Computed values

crystal  space group  system  method  result
AcI3  Cmcm  -  r2SCAN+rVV10  elastic shear modulus 12 GPa; modulus of elasticity 29 GPa
CuScW2O8  C2/c  -  r²SCAN  ΔHf -2.43 eV/atom
Sc5Mg12Al  P31m  -  r²SCAN  ΔHf -0.04 eV/atom
GdTi4C2O4(101) surface  P2/m  -  r²SCAN  E_surf 1.44 J m⁻²
Tl4ZrTe4(10-10) surface  R-3  -  r2SCAN+rVV10  E_surf 0.25 J m⁻²
ThGe(21-30) surface  P63/mmc  -  r²SCAN  WF 3.74 eV
TlIn5Hf2(BO3)8  R-3  -  r²SCAN  volume 11.3 Å3/atom
LaPaO4  I41/amd  -  HSE  calculated min. direct gap 4.65 eV; volumetric mass density 8.68 g/cm^3
VRu3(001) surface  P21/m  -  r²SCAN  WF 4.68 eV
HfHg  P21/m  -  r²SCAN  volumetric mass density 14.13 g/cm^3; cohesive energy of the solid 3.50 eV/atom; DOS at EF 0.639 per eV per atom
rucklidgeite (PbBi2Te4)  R-3m  (0001) face  r2SCAN+rVV10  ionization potential (IP) 5.66 eV
NaAuIn3Sn  Cmcm  hydrogen at an interstitial site  r²SCAN  binding energy (BE) of one additional H atom -0.68 eV; ΔV_rel(H_i) 7.6 Å3; change in total magnetization of the cell upon insertion of one H atom 0.00 Bohr magnetons
CsNi2Cu2As2  R-3m  -  r²SCAN  volumetric mass density 6.71 g/cm^3; E_hull (compound itself excluded from the hull) 107 meV atom⁻¹; cohesive energy of the solid 3.58 eV/atom; DOS at EF 0.45 per eV per atom
Zn2TiGe2O8  Cmc21  -  r²SCAN  elastic shear modulus 81.3 GPa; modulus of elasticity 211 GPa
Au2Zr6N5  R-3m  -  r²SCAN  net magnetization 0.00 Bohr magnetons per atom
Ga4Ge3O12  Pnma  -  HSE  calculated min. direct gap 4.13 eV; calculated E_gap with SO coupling 3.99 eV; volumetric mass density 5.20 g/cm^3; E_hull (compound itself excluded from the hull) 117 meV atom⁻¹
NaGeB3  R-3m  -  DD-r2SCANH with spin-orbit coupling  calculated band-gap energy 3.60 eV
Cs23AlTh12Se36  Cm  -  HSE  ΔHf -1.70 eV/atom
In2O2(CO3)  Pbam  -  r²SCAN  ΔHf -1.56 eV/atom
DyMgNi4  F-43m  -  r²SCAN  elastic shear modulus 64 GPa; modulus of elasticity 166 GPa
AgAl2O4  P21/m  -  HSE  calculated band-gap energy 1.01 eV
Ni3Ir2Be4Si2  Immm  -  a learned potential, on a structure that the potential relaxed and DFT didn't  MLIP-relaxed volume (no DFT relaxation) 10.73 Å3/atom; energy of formation ΔEf from a machine-learned interatomic potential at the geometry optimized with that potential rather than DFT -0.496 eV/atom; machine-learned force field energy above the hull of competing phases (MLFF-optimised geometry, not optimised by DFT) 77 meV atom⁻¹
Ba2HfTiO6  Fm-3m  neutral O vacancy  r²SCAN  change in total supercell magnetisation on introducing a vacancy 1.82 Bohr magnetons
Hf8N5  P-4m2  -  r²SCAN  bulk modulus K 213 GPa